According to CCSD(T)//ωB97X-D3(BJ), electron-impact ion-pair formation from gas-phase AlBr₂I giving AlBr₂⁺ and I⁻ (remark: not checked against measurements) has a thermodynamic energy threshold E_thr at 0 K of 7.98 eV.
At the B2GP-PLYP-D3(BJ)//ωB97X-D3(BJ) level, the gas-phase dissociative electron attachment e⁻ + NMe2Pr → CH2NMe2 + C2H5⁻ (parent molecule: N,N-dimethylpropylamine) (remark: not checked against measurements) shows a thermodynamic energy threshold E_thr at 0 K of 3.58 eV.